- Hf2BC (Cmcm, #63): r²SCAN calculated E_g 0.0 eV
- K2PdH4 (I4/mmm, #139): r²SCAN calculated E_g 3.0 eV
- AlSiCN (P3m1): HSE calculated E_g 4.4 eV
- Cs4BaI6 (I4/mmm, #139): HSE calculated E_g 4.0 eV
- cesium silver antimony iodide (Fm-3m, #225): r²SCAN+rVV10 calculated E_g 0.5 eV
- CsSb4F13 (C2): HSE calculated E_g 6.1 eV
- MgBeF4 (I41/a, #88): r²SCAN calculated E_g 8.8 eV
- rubidium arsenide (P63/mmc, #194): HSE calculated E_g 0.4 eV